Calculated properties

At the HSE06 on r²SCAN geometries level, an O atom (bonded to 2 In and 1 Zn at 1.88 to 2.10 Å) in InGaZnO4 (amorphous) (melt-quench model no. 3, without defects) (remark: such values missed their lab check; a learned potential made the glass) shows a quadrupole coupling C_Q of ¹⁷O of 5.27 MHz.